Computed values

trigonal VSnS4 [P-3m1]
functional: LDA
largest on-site spin moment: 0.940 μ_B

monoclinic MnZnS2 [Cm]
functional: GGA-PBEsol
largest on-site spin moment: 3.889 μ_B

Ni4W3MoO16 [C2]
functional: PBE+U
largest on-site spin moment: 1.800 μ_B

monoclinic LaFe3B4O12 [C2]
functional: PBE+U
largest on-site spin moment: 4.360 μ_B

hexagonal GdYN2 [P-6m2], at 5 GPa
functional: revPBE
largest on-site spin moment: 6.889 μ_B

monoclinic Gd2Fe17B2 [C2/m]
functional: PBE+U
largest on-site spin moment: 7.070 μ_B

monoclinic HfVO4 [P21]
functional: GGA-PBEsol
remark: doubtful
largest on-site spin moment: 0.775 μ_B

Mn3O4 [I41/amd], +1% biaxial strain in the (100) plane
functional: HSE06
remark: not the ground state
largest on-site spin moment: 4.018 μ_B
experiment: unstrained Mn3O4 (hausmannite, I41/amd): ordered moment 3.17 μB (for Mn, 29 K, octahedral B' site)

orthorhombic Cd2CrPO6 [Cmcm]
functional: r²SCAN
largest on-site spin moment: 2.920 μ_B

rhombohedral Zr2FeNi3 [R-3m]
functional: GGA-PBEsol
remark: doubtful
largest on-site spin moment: 1.209 μ_B

LiCo3O6 [C2/m]
functional: GGA-PBEsol
largest on-site spin moment: 0.545 μ_B

Fe2IrPd [P4/mmm]
functional: revPBE
largest on-site spin moment: 2.934 μ_B

rhombohedral Bi2RuFeO6 [R3]
functional: WC
largest on-site spin moment: 3.539 μ_B

rhombohedral GeMnO3 [R-3], on the lattice of GeTiO3
functional: rev-vdW-DF2
largest on-site spin moment: 2.725 μ_B
experiment: unstrained GeMnO3 (orthopyroxene (enstatite type), Pbca): ordered moment 4.37 μB (for Mn, 1.1 K, first Mn sublattice, neutron diffraction)

MnP-type FeAs [Pnma], +1.5% biaxial strain in the (100) plane
functional: GGA-PBE
largest on-site spin moment: 0.960 μ_B
experiment: unstrained FeAs (MnP type, Pnma): ordered moment 0.5 μB (for Fe, double helix magnetic order)

monoclinic Fe3NiO6 [Pc]
functional: r²SCAN
largest on-site spin moment: 3.960 μ_B

MgFeO2 [Pmmm]
functional: GGA-PBE
largest on-site spin moment: 3.273 μ_B

orthorhombic Eu2Rh5Si4 [Fmmm]
functional: PBE+U
largest on-site spin moment: 6.710 μ_B

tetragonal CrN [I4/mmm], at 10 GPa
functional: GGA-PBEsol
largest on-site spin moment: 2.016 μ_B
experiment: CrN (phase not stated) at ambient pressure: ordered moment 2.36 μB (for Cr, 4.2 K, low-temperature distorted phase, neutron diffraction)

orthorhombic ZrNb2Co2Pd7 [Pmmn]
functional: GGA-PBE
largest on-site spin moment: 0.350 μ_B

orthorhombic Sr2AlMnO5F [Pmmm]
functional: GGA-PBE
remark: not the ground state
largest on-site spin moment: 2.353 μ_B

TiW2NbO8 [Pmmm], on the lattice of TiV2NbO8
functional: GGA-PBE
remark: doubtful
largest on-site spin moment: 0.000 μ_B

VBr3, 2D slab
functional: GGA-PBEsol
largest on-site spin moment: 1.831 μ_B

orthorhombic CdMn2O4 [Fddd]
functional: WC
largest on-site spin moment: 3.600 μ_B